{"formula": "β-Ga2O3", "sg": "C2/m, #12", "case": "S atom occupying an O lattice site complexed with a Mg atom occupying a Ga lattice site (S_O–Mg_Ga), charge 0, spin 1/2, on the O site with 3 Ga at a mean 1.91 Å and the Ga site with 6 O at a mean 2.00 Å, about C1 symmetry, nucleus: O with 3 Ga at 1.86 to 2.03 Å and 1 Mg at 2.14 Å, 2.98 Å from the atom with the most spin", "xc": "HSE06", "remark": "this charge is never the stable one; the sign means little, as η is near 1", "electric quadrupole interaction constant eQV_zz/h of O-17 [MHz]": 3.15, "asymmetry parameter of the electric-field-gradient (EFG) tensor": 0.92}
{"formula": "Ar at the Σ19 (116)[1-10] STGB in bcc Mo", "case": "one segregated atom for every 0.61 nm² of boundary", "xc": "RPBE", "remark": "the same calculation in r2SCAN missed its lab check", "segregation energy at the most stable site, relative to a substitutional site in bulk Mo (negative = favorable segregation) [eV]": -2.65}
{"formula": "gallium zinc oxide (amorphous, 5 Ga per 1 Zn)", "case": "Ga atom (with a share of the trapped electrons; neighbours O at 1.86, 1.90 and 1.94 Å; nearest metal Ga at 2.48 Å; 3.92 Å from the defect) at interstitial H (charge -1; as a hydroxyl; nearest metals Ga at 2.4 Å, Ga at 2.5 Å, Ga at 2.5 Å, Ga at 2.7 Å and Ga at 2.9 Å)", "xc": "r²SCAN", "remark": "not checked against measurements; a learned potential made the glass; metals trap two of the electrons; includes a lasting rearrangement of the glass; without the cell's charged background, about 0.2 eV higher per unit of positive charge; with the core hole its sign may differ", "initial-state Ga 1s binding energy relative to the average for gallium in the defect-free film [eV]": 0.14, "initial-state ΔBE(Ga 1s) vs. the same atom without the defect [eV]": 0.29}
{"formula": "galena (PbS)", "sg": "Fm-3m, #225", "case": "K atom occupying a Pb lattice site (K_Pb)", "xc": "HSE06", "remark": "this method missed its lab check", "most positive stable charge state [e]": 0.00, "lowest stable net charge [e]": -1}
{"formula": "CNH* on Al/Cu-terminated η2-CuAl(001), Miller indices in the b < c < a setting", "xc": "RPBE//rev-vdW-DF2", "remark": "the same calculation in rev-vdW-DF2 missed its lab check", "E_f [CH4(g)/NH3(g)/H2(g) reference] [eV]": 2.96}
{"formula": "α-cristobalite SiO2(101) with 4.9 single silanols per nm²", "case": "gain peak (mostly the O-H stretch of hydrogen-bonded OH bonded to Si) in the infrared difference spectrum (after less before, reacting groups only, field normal to the surface, 20 cm-1 line width) of the step O-Ru(C5H5)(CO)2* + H2O → O-Ru(OH)(CO)2* + CpH (earlier: RuCpEt(CO)2 binds at O-H and loses Et as C2H6), 1.6 nm² cell", "xc": "r2SCAN+rVV10", "remark": "such values missed their lab check in r2SCAN+rVV10; the product may have lower forms", "harmonic normal-mode frequency [cm^-1]": 2713}
{"formula": "TS1 for Si–Ge bond cleavage in SiH2(GeH3)-GeH3 (SiGe cluster model) by aqueous OH⁻", "case": "6 further explicit waters, etchant at 1 mol/L, associative path; at this point: Si-O forms", "xc": "ωB97M-V/SMD//B3LYP-D4", "Wiberg bond index (WBI) for the Si-Ge bond to the departing group": 0.98, "IAO partial charge of the central Si [e]": 0.38, "q_IAO(leaving Ge) [e]": 0.21, "Wiberg bond index of the forming Si–O bond": 0.18}
{"formula": "interstitial H in amorphous In-Al-Zn oxide (In:Al:Zn = 3:1:2)", "xc": "DD-PBE0", "remark": "a learned potential made the glass; not checked against measurements; in r2SCAN it would probably ionise first at some sites; a larger cell would probably lower r2SCAN's barrier at most sites", "inter-site standard deviation of the lowest single-step barrier, metal-bound H to hydroxyl, charge -1 [eV]": 0.48}
{"formula": "wurtzite ZnO:Sn with 4.17% cation-site substitution and 4.17% of cation sites vacant for charge compensation", "case": "σ = 0, Zn44Sn2O48 SQS (one configuration), lowest path found for P reversal of 48 f.u., no constraint on the path", "xc": "r²SCAN", "remark": "not checked against measurements", "ferroelectric switching barrier [meV per formula unit]": 46.9}
{"formula": "Ag migration along the Σ5 (210)[001] symmetric tilt grain boundary in fcc Rh", "xc": "RPBE", "remark": "the same calculation in r2SCAN missed its lab check", "migration barrier of the Ag_Rh–V_Rh complex in the [001] direction [eV]": 1.58, "migration barrier of the Ag_Rh–V_Rh complex in the [1-20] direction [eV]": 1.77, "Em(Ag_i) along [001], interstitial or interstitialcy [eV]": 1.44, "Em(Ag_i) along [1-20], interstitial or interstitialcy [eV]": 1.94}
{"formula": "cubic GaAs", "case": "Si atom occupying an As lattice site complexed with antisite Ga on the As sublattice (Si_As–Ga_As), charge +1, spin 1, about Cs symmetry, nucleus: Ga with 3 As at 2.43 to 2.46 Å and 1 Ga at 2.58 Å, 2.58 Å from the atom with the most spin", "xc": "r2SCAN on HSE06 geometries", "remark": "the ground state is unsure", "site spin magnetisation (Voronoi-cell integration) [electrons]": 0.132}
{"formula": "the reaction SiH3CH3* → SiH2CH3* + H* on Si-terminated CoSi2(111) precovered with 1.8 PF3 per nm²", "case": "1.12 nm² cell", "xc": "harmonic transition-state theory on rev-vdW-DF2", "remark": "this method missed its lab check on clean surfaces' barriers", "lg(k_fwd/s⁻¹) at 200 °C": 7.1, "lg(k_fwd/s⁻¹) at 300 °C": 7.9, "lg(k_fwd/s⁻¹) at 400 °C": 8.5, "lg(k_rev/s⁻¹) at 300 °C, site-normalised, unit coverages": 2.6}
{"formula": "TiSi2", "sg": "Cmcm", "case": "Li migration by the vacancy mechanism, on Si's site, paired with a vacancy of Si, axes a < c < b", "xc": "PBEsol on r2SCAN geometries", "remark": "not checked against measurements", "binding energy of the solute–vacancy pair (positive values mean binding) [eV]": -0.19}
{"formula": "C1 Ta1", "sg": "Fm-3m, #225", "case": "vacancy-assisted Bi migration, substituting for C, as a complex with a vacant C site", "xc": "PBEsol on r2SCAN geometries", "remark": "not checked against measurements; activation energies built on it missed their lab check", "3D migration barrier [eV]": 4.05, "peak energy of the highest impurity–vacancy exchange step, measured from the most strongly bound impurity–vacancy pair [eV]": 3.76}
{"formula": "diamond cubic Si", "sg": "Fd-3m, #227", "case": "substitutional Zn complexed with substitutional Se (Zn_Si–Se_Si), ground-state structure at each charge state q", "xc": "HSE06", "remark": "a charge isn't stable at this strain", "strain-induced change in formation energy of the defect in charge state +1 with the Fermi level at the valence band maximum, most favourable orientation, (001) biaxial strain of +2% [meV]": -34}
{"formula": "a-Ga-Zn-O (Ga:Zn = 1:2) containing an O_i defect", "case": "where the defect of charge 0 is a peroxide species, first O coordinated to Ga at 1.89 Å and Zn at 1.98 Å, second to Zn at 1.96 and 1.98 Å", "xc": "HSE06", "remark": "a learned potential made the glass; not checked against measurements, and a related check on crystals missed; a single hole may be bound too weakly; one site in one model; includes a lasting rearrangement of the glass; a lower form of another sort isn't counted", "(1-/2-) CTL below the CBM [eV]": 1.85, "(1-/2-) CTL above the VBM [eV]": 1.07}
{"formula": "Cl on O's site in amorphous In-Ga oxide (In:Ga = 3:1)", "case": "at an O site originally bonded to Ga at 1.84 Å, Ga at 1.98 Å, In at 2.24 Å, In at 2.43 Å", "xc": "DD-PBE0", "remark": "a learned potential made the glass; not checked against measurements; one site in one model; includes a lasting rearrangement of the glass", "Fermi level, counted upwards from the conduction band minimum, at which the ion takes two electrons and parts into a neutral O vacancy and a distant ion (charge +1) [eV]": 0.70}
{"formula": "a-GeSe2", "case": "reaction Ge-Se + HCl → Ge-Cl + H-Se of one molecule with one Ge-Se bond, for one representative 2.35 Å Ge–Se bond, attacked Ge coordinated by 4 Se, leaving Se by 2 Ge, Ge–Se–Ge angle 107°", "xc": "rev-vdW-DF2 on r2SCAN+rVV10 geometries", "remark": "barely checked against measurements; a learned potential made the glass; probably about 0.2 eV too low, to judge by coupled cluster on molecules; the highest of 2 saddles", "E(TS) − E(free molecule) − E(empty glass) [eV]": 0.89, "ΔE‡ relative to the molecule's lowest minimum beside the bond [eV]": 0.62}
{"formula": "w-AlN", "case": "Ti atom occupying an Al lattice site complexed with a Be atom occupying an Al lattice site (Ti_Al–Be_Al), charge +1, spin 1/2, about Cs symmetry, nucleus: N with 3 Al at 1.89 Å, with the most spin", "xc": "HSE06", "p-orbital spin population in the atom's PAW sphere [electrons]": 0.489}
{"formula": "amorphous In-Ga-Zn-O (In:Ga:Zn = 4:2:3)", "case": "O atom (neighbours Ga at 1.93 Å (which has 5 O), Zn at 1.94 Å (4 O), Ga at 2.03 Å (5 O), In at 2.29 Å (4 O); 3.26 Å from the defect) at an O vacancy holding one H (charge 0; as H on metal; the missing O was bonded to 3 In; nearest metals In at 2.1 Å, In at 2.2 Å, In at 2.3 Å, Ga at 3.0 Å and Zn at 3.4 Å)", "xc": "HSE06 on r2SCAN geometries", "remark": "a learned potential made the glass; it may ionize in a larger cell; this form is never the stable one in HSE06", "site-projected s spin magnetisation (PAW sphere) [electrons]": 0.016, "p-orbital spin population in the atom's PAW sphere [electrons]": 0.060}
{"formula": "unfunctionalized MgO(100)", "case": "ordered monolayer of the alcohol C12H26O (R-OH → RO* + H*, R = dodecyl, H* on a surface anion), 1-molecule cell, 3.79 molecules/nm²", "xc": "rev-vdW-DF2", "remark": "this kind of calculation missed its lab check; such changes were mostly too negative; protons moved, so the layer isn't quite the equation's product", "vacuum level shift ΔE_vac on coating, excluding band bending [eV]": -0.50}
{"formula": "amorphous HfO2 on amorphous InGaZn4O7", "case": "O vacancy with added H (charge +3; 1.0 Å into the amorphous HfO2 from the interface; nearest its centre are H at 0.0 Å, O at 1.0 Å and O at 1.7 Å) in a stack", "xc": "PBEsol on HSE06 geometries", "remark": "atoms' shifts narrowly missed their lab check; one small model of the interface; includes a wider rearrangement of the stack; atoms move off their sites; the passivant doesn't stay bonded at the defect", "defect-induced initial-state Hf 4f core-level shift for one atom 3.2 Å from the defect center [eV]": 0.08, "mean initial-state O 1s core-level shift (CLS) in binding energy due to the defect for 2 atoms at 3.4 Å from its centre (lower in value of 2 inequivalent sets there) [eV]": 0.57, "defect-induced chemical shift of the oxygen 1s binding energy (initial state, one atom, higher-valued of 2 environments at 3.4 Å from the defect centre) [eV]": 0.86}
{"formula": "S-doped β-Ga2O3 (C2/m, 1.11% of O sites substituted, 6.3×10²⁰ cm⁻³)", "case": "periodic charge-neutral dopants, site bordering 3 Ga (1 fourfold-coordinated), lattice of the undoped crystal from r2SCAN, no spin-orbit coupling", "xc": "r²SCAN", "remark": "not checked against measurements", "ΔE_VBM (doped minus undoped, host cores aligned) [eV]": -0.045, "spectral weight PKm(k) of the valence band edge state [%]": 80, "atom-projected weight of S at the valence band edge EV [%]": 5.1, "host-core-aligned shift of the conduction band minimum (CBM) with doping [eV]": 0.057, "Bloch character retained by the conduction band edge [%]": 99, "fraction of the conduction band edge state on sulfur [%]": 0.7}
{"formula": "bare GaP(110)", "case": "etch step CHF3(g) → CHF2 (on 1 P) + F (on 1 Ga) (CHF3 breaking its C-F bond), 1.25 nm² cell", "xc": "HSE06-D3(BJ)//r2SCAN+rVV10", "remark": "not checked against measurements", "activation barrier relative to the adsorbed state [eV]": 1.45, "energy of the TS referenced to the separated reactants [eV]": 1.17, "energy barrier for the back reaction [eV]": 2.04, "effective barrier, defined as the largest rise from any state to a later state [eV]": 1.45}
{"formula": "anatase-phase TiO2 (space group I41/amd) with 3.12% of the O atoms replaced by Cl (1.8×10²¹ cm⁻³)", "case": "periodic neutral dopants, r2SCAN lattice of the undoped material, dopant site symmetry m, SOC not included", "xc": "TASK on r2SCAN geometries", "remark": "not checked against measurements", "ΔE_VBM (doped minus undoped, host cores aligned) [eV]": -0.100, "spectral weight PKm(k) of the valence band edge state [%]": 79, "atom-projected weight of Cl at the valence band edge EV [%]": 2.4, "host-core-aligned shift of the conduction band minimum (CBM) with doping [eV]": 0.117, "Bloch character retained by the conduction band edge [%]": 88, "fraction of the conduction band edge state on chlorine [%]": 0.1}
{"formula": "amorphous In-Ga-Zn oxide (In:Ga:Zn = 1:2:1)", "case": "In atom (bonded to 6 O at 2.04 to 2.37 Å), defect-free, quenched sample 8", "xc": "r2SCAN with semicore states", "remark": "such values missed their lab check, which had only other elements; a learned potential made the glass", "¹¹⁵In C_Q [MHz]": -373}
{"formula": "bare Ru(0001) surface", "case": "band of the antisymmetric deformation of CH3 bonded to Al (2 modes per cell) at the reacting site before the step AlMe2* → AlMe* + Me* (earlier: AlMe3 monomer dissociates at its bond to Me), 1.0 nm² surface cell", "xc": "r2SCAN+rVV10", "remark": "not checked against measurements; one Me had left the Al atom beforehand, which the equation doesn't show; other bonds also changed, which the equation doesn't show", "integrated IR absorption intensity per cell, polarised along the surface normal [km/mol]": 0.0}
{"formula": "reaction Al(CH3CH(CH2)CH3)(Me-amd)* → Al(CH3CH(CH2)CH3)* + Me-amd* on Al-terminated NiAl(100)", "case": "Me-amd: N,N'-dimethylacetamidinate", "xc": "r2SCAN+rVV10//rev-vdW-DF2", "remark": "this method puts whole depositions too far uphill", "reaction energy E_rxn, non-interacting separate adsorbates [eV]": -0.04}
{"formula": "regular As-As bond with an added H atom near the Al2O3/As-terminated In0.5Ga0.5As(001) interface", "case": "in the In0.5Ga0.5As layer, 1.2 Å from its lower arsenic-terminated (001) boundary with Al2O3 (interface 2)", "xc": "HSE06", "remark": "one site in one model", "total spin magnetisation in charge state -1 [μ_B]": 0.00, "d_min of the H atom (bond to As, q = -1) [angstrom]": 1.516, "intrinsic atomic orbital (IAO) partial charge of H in charge state -1 [e]": -0.01}
{"formula": "bare Au(111)", "case": "C atom (in C2H6N; bonded to 3 H and N; one of 2 alike) of the adsorbed product of the step SiMe3(NMe2) → SiMe3* + NMe2*, coverage 0.86 per nm²", "xc": "r2SCAN ΔSCF on r2SCAN+rVV10 geometries", "remark": "its lab check passed, but had no case like this; the real surface's full reconstruction is left out; the product may have lower forms", "BE(C 1s) relative to the Fermi edge with single-line experimental calibration [eV]": 284.69}
{"formula": "Ti", "sg": "P63/mmc", "case": "free-standing 0.61 nm diameter [2-1-10] nanowire, 5 atoms per repeat", "xc": "r²SCAN", "remark": "partly reconstructed from the ideal cut; magnetic here, unlike the bulk, perhaps spuriously; a lower magnetic state may have been missed", "density of states at the Fermi level [states/(eV atom)]": 0.682}
{"formula": "ZrSiO4", "sg": "I41/amd", "case": "N on O's site next to P on Si's site, charge 0, Cs symmetry", "xc": "PBEsol at r2SCAN's lattice", "N–P bond length at the defect [angstrom]": 1.567}